Simulation summary

Task: estimate the PET-OMat-S (machine-learned potential) result for K₂Mg₃SiP₄ (C222).
Answer: formation energy from the elements -0.57 eV atom⁻¹

Q: What does GGA-PBEsol give for Pt₅Au (P4/mmm)?
A: The density of states within about 0.2 eV of the Fermi energy is 1.489 states/eV per atom.

Task: estimate the GGA-PBEsol result for antiperovskite Co₃MgC.
Answer: density of states within about 0.2 eV of the Fermi energy 0.707 states/eV per atom, spin polarization P close to the Fermi level -49.66 % and largest single-site spin moment (m_max) 0.379 μ_B

Task: estimate the MACE-MPA-0 (machine-learned potential) result for Na₅LiO₆ (R32) (remark: doubtful: the cell and its end members may not have kept one structure).
Answer: alloy formation enthalpy from the P6̄m2 parent compounds LiO and NaO 59.16 meV atom⁻¹

Q: What does HSE give for Mg2Zn3S4Te (R3m) (+1.5% biaxial strain in the (0001) plane, other dimensions held) (remark: without LO-TO splitting)?
A: The highest-frequency Γ mode without LO–TO splitting is 387 1/cm.

Q: What does GAM give for BaZrP₂ (R3̄m)?
A: The density of states within about 0.2 eV of the Fermi energy is 0.143 states/eV per atom.

Task: estimate the PET-MAD-S 1.6 (machine-learned potential) result for Sr₄HfPbO₈ (P2/m) (shear strain of +4.5% between the [001] and [010] directions).
Answer: strain-induced change in total energy 6.091 meV atom⁻¹ and shear stress 2.840 GPa

Q: What does GGA-PBEsol give for Na₂SiTeO₆ (R3)?
A: The single-crystal elastic constant C33 is 115.0 GPa, the single-crystal elastic constant C44 is 27.86 GPa, the VRH Poisson's ratio is 0.272, the polycrystalline longitudinal elastic wave velocity vl is 6.110 km/s, the vt (polycrystal) is 3.421 km/s and the Debye temperature derived from elastic moduli is 501.7 K.

Task: estimate the GGA-PBEsol result for Mn₃Pb (P6₃/mmc).
Answer: lowest zone-center optical phonon frequency (negative if imaginary) 23.34 1/cm

Q: What does HSE give for MgPtIn (I4mm)?
A: The calculated band gap is 0.00 eV.

Task: estimate the rVV10 result for HfPt₂Se₅Te (Cm) (remark: without LO-TO splitting).
Answer: highest-frequency Γ mode without LO–TO splitting 229 1/cm

Q: What does r2SCANh give for LuZr₂NbO₈ (I4̄)?
A: The calculated smallest valence-to-conduction band gap at the same k-point is 5.016 eV.

Q: What does r²SCAN give for RuCuIn (P4/nmm)?
A: The formation energy from the elements is 0.06 eV atom⁻¹.

Q: What does r²SCAN give for NbTiGeSi3 (C2) (on the lattice of HfTiGeSi3)?
A: The ⟨dNN⟩ is 2.596 Å and the mean bond length between the Nb site and its 10 nearest neighbours is 2.774 Å.

Q: What does mTASK give for Na2ThAs2 (P-3m1) (remark: doubtful)?
A: The directionally averaged hole effective mass (harmonic mean) is 1.160 m₀.

Q: What does GGA-PBEsol give for K4H3F (I4/mmm) (at 6 GPa)?
A: The calculated smallest valence-to-conduction band gap at the same k-point is 3.420 eV.

Task: estimate the rev-vdW-DF2 result for AsSeCl (P2₁/m).
Answer: calculated smallest valence-to-conduction band gap at the same k-point 1.129 eV

Task: estimate the GGA-PBEsol result for ordered Mg₀.₄Cd₀.₆S₀.₈Se₀.₂ (R3m) (biaxial ε∥ = +1.5%, (101̄0) plane) (remark: without LO-TO splitting).
Answer: highest-frequency Γ mode without LO–TO splitting 361 1/cm

Q: What does WC give for hcp Au?
A: The density of states within about 0.4 eV of the Fermi energy is 0.295 states/eV per atom.

Q: What does GGA-PBEsol give for K₂PbSb₂ (Ibam)?
A: The average volume per atom is 40.7 Å³ per atom.

Task: estimate the SCAN result for Mo2Cr3Fe (R-3m) (at 8 GPa).
Answer: average volume per atom 12.1 Å³ per atom

Task: estimate the revTPSS result for Zr2WS2Se4 (P3m1) (remark: doubtful: it includes the strain energy of another functional's geometry).
Answer: formation energy from the elements -1.01 eV atom⁻¹

Task: estimate the vdW-DF3-opt1 result for Se₄O₉ (R3̄) (biaxial ε∥ = -3%, (0001) plane).
Answer: average volume per atom 11.8 Å³ per atom

Q: What does r2SCAN+D3(BJ) give for ordered InTe₀.₅Se₀.₅ (Cm) (remark: doubtful: it relaxed to a cell whose proportions differ from the given one's by over 8%)?
A: The calculated band gap is 0.88 eV.